First-principles data

We ran HSE06 hybrid DFT on a nitrogen–iron defect pair (Nᵢ–Fe_Ga) in wurtzite GaN (space group No. 186) (charge 0, spin 2, about Cs symmetry, nucleus: Ga with 4 N at 1.93 to 1.96 Å, 3.18 Å from the atom with the most spin, mean of 2 alike) and found that its quadrupole coupling eQVzz/h of ⁶⁹Ga is -4.55 MHz, its field-gradient asymmetry η is 0.70, its net spin on the atom (in its Voronoi cell) is 0.006 electrons, its net s spin on the atom (in its PAW sphere) is 0.001 electrons, its net p spin on the atom (in its PAW sphere) is 0.004 electrons and its net d spin on the atom (in its PAW sphere) is 0.002 electrons. We ran DD-PBE0 on HSE06 geometries on a vacancy–lithium defect pair (VO–LiGa) in monoclinic Ga₂O₃ (charge +1, spin 1/2, on the Ga site with 4 O at a mean 1.84 Å and the O site with 3 Ga at a mean 1.91 Å, about C1 symmetry, nucleus: Ga with 6 O at 1.92 to 2.07 Å, 2.03 Å from the atom with the most spin) and found that its quadrupole coupling eQVzz/h of ⁶⁹Ga is -11.0 MHz and its net spin on the atom (in its Voronoi cell) is -0.006 electrons.